{"formula": "bixbyite In2O3", "case": "N_O–N_O center, charge +2, spin 1, about C2 symmetry, nucleus: In with 6 O at 2.12 to 2.23 Å, 4.83 Å from the atom with the most spin, mean of 2 alike", "xc": "DD-PBE0 on HSE06 geometries", "∫(ρ↑ − ρ↓) dV over the atom's Voronoi cell [electrons]": 0.001}
{"formula": "ordered Hf0.5Zr0.5O2", "sg": "Pc, no. 7", "case": "point defect Cr_Hf, polar orthorhombic phase, Hf and Zr in alternate (001) planes, charge -1, spin 3/2, about C1 symmetry, nucleus: Hf with 7 O at 2.04 to 2.26 Å, 3.43 Å from the atom with the most spin", "xc": "DD-PBE0 on HSE06 geometries", "∫(ρ↑ − ρ↓) dV over the atom's Voronoi cell [electrons]": 0.001}
{"formula": "cubic Y2O3", "sg": "Ia-3, no. 206", "case": "Va_O–Va_Y center, charge -2, spin 1/2, on the Y site with 6 O at a mean 2.28 Å, about C1 symmetry, nucleus: Y with 5 O at 2.22 to 2.30 Å, 4.2 Å from the atom with the most spin", "xc": "PBEsol on HSE06 geometries", "∫(ρ↑ − ρ↓) dV over the atom's Voronoi cell [electrons]": 0.246}
{"formula": "GaN", "case": "In_Ga–Mn_Ga center, charge +1, spin 3/2, about C1 symmetry, nucleus: Mn with 4 N at 1.86 to 1.93 Å, part of the defect and with the most spin", "xc": "PBEsol on HSE06 geometries", "∫(ρ↑ − ρ↓) dV over the atom's Voronoi cell [electrons]": 2.695}